First-principles data

octafluorocyclobutane adsorbed on amorphous HfO2 with 6.7 F per nm² (adsorbed without dissociation, 0.84/nm²) was studied in r²SCAN+rVV10 (remark: one small patch, and a learned potential made the glass; the surface is metastable, as it has a lower form), where its shortest bond from adsorbate F to surface Hf equals 2.60 Å and its largest change in C-F bond length on adsorption equals 0.029 Å.